Computed values

Crystal  Space group  Case  Method  Remark  Surface energy [J/m²]
indium molybdenum oxide In2MoO6  P42/mnm  (001) surface plane, 14.4 Å thick  PBEsol  doubtful: it includes the strain energy of another functional's geometry  1.25